{"formula": "a C dangling bond (backed by three Si) near the interface of SiO2 on the polar faces of 4H-SiC (model 3)", "case": "0.9 Å into the 4H-SiC from interface 2, the C face, (000-1), of 4H-SiC against SiO2", "xc": "HSE06", "remark": "one site in one model; one charge is only metastable; this method failed its lab check", "+1/0 CTL referenced to the 4H-SiC VBM [eV]": -0.15}